Calculated properties

compound	symmetry	functional	formation energy [eV/atom]
cesium thallium iridium oxide Cs<sub>2</sub>Tl<sub>2</sub>IrO<sub>4</sub>	C2/m, #12	r2SCAN+rVV10	-1.07
lithium terbium oxide LiTbO<sub>2</sub>	R-3m, #166	r²SCAN	-3.06
intermetallic Au<sub>3</sub>Tl<sub>2</sub>In	P6<sub>3</sub>/mmc, #194	r²SCAN	-0.06
CrPO4	Imma	r2SCAN+U+rVV10	-2.45
WTa<sub>2</sub>CP	Cmcm, #63	r²SCAN	-0.52
Zr<sub>2</sub>O<sub>3</sub>Te	P4/nmm, #129	r2SCAN+rVV10	-3.08
cesium strontium chloride Cs<sub>2</sub>SrCl<sub>4</sub>	I4/mmm, #139	r2SCAN0	-2.55
h-Al<sub>2</sub>Ti	-	r²SCAN	-0.47
silver bismuth telluride AgBiTe<sub>2</sub>	P3m1, #156	r2SCAN+rVV10	-0.17
AgNiSe<sub>2</sub>O<sub>6</sub>	P2<sub>1</sub>/c, #14	r²SCAN	-0.78
intermetallic Pa<sub>2</sub>Ir<sub>2</sub>Sn	P4/mbm, #127	r²SCAN	-0.92
sodium indium selenide NaInSe<sub>2</sub>	P6<sub>3</sub>/mmc, #194	r²SCAN	-0.99
calcium titanium oxide Ca<sub>2</sub>TiO<sub>4</sub>	I4/mmm, #139	r²SCAN	-3.36
PdTeCl	Pnma, #62	HSEsol	-0.57
titanium hydride Ti<sub>8</sub>H<sub>9</sub>	Fm-3m, #225	r²SCAN	-0.39
rock-salt TaO	-	r²SCAN	-0.97
K2Na2BeP2	R-3m	r²SCAN	-0.48
Na2Ir3B5	C2	GGA-PBE	-0.20
yttrium molybdenum boride YMoB<sub>4</sub>	Pbam, #55	r²SCAN	-0.67
BAsO<sub>3</sub>	P2<sub>1</sub>/c, #14	GGA-PBE	-1.75
sodium barium bismuth oxide NaBa<sub>3</sub>BiO<sub>6</sub>	R-3c, #167	r2SCANh	-2.28
B<sub>2</sub>PN	I-42d, #122	r²SCAN	-0.46
barium lutetium sulfide BaLu<sub>2</sub>S<sub>4</sub>	Cmcm, #63	r2SCAN+rVV10	-2.42
MgFe3V2O8	C2/m	r²SCAN	-2.21